crystal, case, method, remark, log10 of the ratio of the uptake rate on Mo(110) to that on ZrO₂ at 250 °C, log10 of the ratio of the uptake rate on Mo(110) to that on ZrO₂ at 400 °C, log10 of the ratio of the uptake rate on Mo(110) to that on ZrO₂ at 550 °C
Mo(110) (bare) versus the hydroxylated monoclinic ZrO₂(-111) surface (4.5 bridging OH groups per nm²), "initial uptake of MoO2Br2 with no inhibitor, under 10 Pa of precursor", transition-state theory on rev-vdW-DF2//r²SCAN+rVV10 (no better than guessing on published processes), "this method missed its lab check on sticking probabilities; first steps on ideal surfaces, not a film's selectivity; this approach missed its lab check on selectivity; uptake on Mo(110) may be too high; uptake on ZrO2 may be too high", 0.0, 0.0, 0.0